Computed values

W2PtIr [Amm2] (on the lattice of W2PtAg) was studied in DFT-PBEsol, where its electron-phonon coupling constant λ equals 0.769 and its electronic MFP λ_e (T = 300 K) equals 2.541 nm.

NbMoSi2 [Imm2] was studied in DFT-r2SCAN, where its electron-phonon coupling constant λ equals 0.565 and its electronic MFP λ_e (T = 300 K) equals 4.231 nm.

Within DFT-PBEsol, C15 Laves phase BaPd2 [Fd-3m] (remark: doubtful: two programs disagree under PBEsol) is found to have an electron-phonon coupling constant λ of 0.116.

Within DFT-PBEsol, YTi3 [Cmcm] (on the lattice of ScTi3) is found to have an electron-phonon coupling constant λ of 0.455 and an electronic MFP λ_e (T = 300 K) of 3.196 nm.

TaVW2 [Imm2] was studied in DFT-r2SCAN, where its electron-phonon coupling constant λ equals 0.476 and its electronic MFP λ_e (T = 300 K) equals 8.405 nm.

Within DFT-PBEsol, Ta2WMoAs4 [Amm2] (on the lattice of Ta2WMoP4) is found to have an electron-phonon coupling constant λ of 0.188 and an electronic MFP λ_e (T = 300 K) of 12.55 nm.

TiCu2Ga [Fm-3m] (on the lattice of TiCu2Al) was studied in DFT-r2SCAN, where its electron-phonon coupling constant λ equals 0.329 and its electronic MFP λ_e (T = 300 K) equals 6.321 nm.

Within DFT-PBEsol, IrAl3 [Cmcm] is found to have an electron-phonon coupling constant λ of 0.231 and an electronic MFP λ_e (T = 300 K) of 14.66 nm.

Within DFT-PBEsol, SrZn2 [Cmmm] (remark: doubtful: the cell's symmetry or starting geometry may have kept it from a lower structure) is found to have an electron-phonon coupling constant λ of 0.520 and an electronic MFP λ_e (T = 300 K) of 6.218 nm.

Within DFT-r2SCAN, OsO2 [P42/mnm] (+1.8% shear strain between [110] and [001]) is found to have an electron-phonon coupling constant λ of 0.318 and an electronic MFP λ_e (T = 300 K) of 10.45 nm.

Within DFT-r2SCAN, Ti2Hf2CN3 [Imm2] is found to have an electron-phonon coupling constant λ of 0.584 and an electronic MFP λ_e (T = 300 K) of 4.730 nm.

TiTaNi [Fmmm] was studied in DFT-r2SCAN, where its electron-phonon coupling constant λ equals 0.645 and its electronic MFP λ_e (T = 300 K) equals 2.135 nm.

Within DFT-r2SCAN, ScAl2Si [Cmcm] is found to have an electron-phonon coupling constant λ of 0.408 and an electronic MFP λ_e (T = 300 K) of 7.183 nm.

TiRh2Zn [Fm-3m] was studied in DFT-r2SCAN, where its electron-phonon coupling constant λ equals 0.067 and its electronic MFP λ_e (T = 300 K) equals 37.33 nm.

MgScCu4 [F-43m] (on the lattice of MgYCu4) was studied in DFT-r2SCAN, where its electron-phonon coupling constant λ equals 0.306 and its electronic MFP λ_e (T = 300 K) equals 8.825 nm.

Ni2CoIn3 [Cmmm] was studied in DFT-r2SCAN, where its electron-phonon coupling constant λ equals 0.204 and its electronic MFP λ_e (T = 300 K) equals 11.83 nm.

TaHfV2N4 [Pmm2] was studied in DFT-r2SCAN, where its electron-phonon coupling constant λ equals 0.409 and its electronic MFP λ_e (T = 300 K) equals 3.119 nm.

RuCuZn2 [Fm-3m] was studied in DFT-r2SCAN, where its electron-phonon coupling constant λ equals 0.128 and its electronic MFP λ_e (T = 300 K) equals 23.16 nm.

W2IrCo [Pmmm] was studied in DFT-r2SCAN, where its electron-phonon coupling constant λ equals 0.346 and its electronic MFP λ_e (T = 300 K) equals 10.85 nm.

Within DFT-PBEsol, RuO2 [P42/mnm] (+1.5% uniaxial strain along [100]) is found to have an electron-phonon coupling constant λ of 0.947 and an electronic MFP λ_e (T = 300 K) of 4.341 nm.

Within DFT-r2SCAN, Mo2WAl [Fm-3m] (remark: doubtful: two programs disagree under PBEsol) is found to have an electron-phonon coupling constant λ of 0.541.

monoclinic Pt3Si was studied in DFT-PBEsol (remark: doubtful), where its electron-phonon coupling constant λ equals 0.118 and its electronic MFP λ_e (T = 300 K) equals 16.08 nm.

Within DFT-r2SCAN, LaYGaAl [F-43m] is found to have an electron-phonon coupling constant λ of 0.296 and an electronic MFP λ_e (T = 300 K) of 9.870 nm.

TiPd2 [Immm] was studied in DFT-r2SCAN, where its electron-phonon coupling constant λ equals 0.224 and its electronic MFP λ_e (T = 300 K) equals 12.38 nm.

IrRu3 [Pmmm] was studied in DFT-PBEsol, where its electron-phonon coupling constant λ equals 0.606 and its electronic MFP λ_e (T = 300 K) equals 6.028 nm.

Within DFT-r2SCAN, Cu7Te [Fm-3m] is found to have an electron-phonon coupling constant λ of 0.488 and an electronic MFP λ_e (T = 300 K) of 6.785 nm.

Within DFT-r2SCAN, Cd4LaY [F-43m] is found to have an electron-phonon coupling constant λ of 0.632 and an electronic MFP λ_e (T = 300 K) of 3.901 nm.

Zr3MoIn2C2 [P3m1] was studied in DFT-r2SCAN (remark: doubtful), where its electron-phonon coupling constant λ equals 0.516.

Within DFT-r2SCAN, Zr2Si [I4/mcm] (remark: doubtful: two programs disagree under PBEsol) is found to have an electron-phonon coupling constant λ of 0.214.

Within DFT-PBEsol, RuSi [Pnma] is found to have an electron-phonon coupling constant λ of 0.373 and an electronic MFP λ_e (T = 300 K) of 4.203 nm.

Within DFT-PBEsol, WTi2C3 [Cm] (on the lattice of WMo2C3) (remark: doubtful) is found to have an electron-phonon coupling constant λ of 1.303 and an electronic MFP λ_e (T = 300 K) of 0.997 nm.

MoRh [Cmmm] was studied in DFT-r2SCAN, where its electron-phonon coupling constant λ equals 0.362 and its electronic MFP λ_e (T = 300 K) equals 13.18 nm.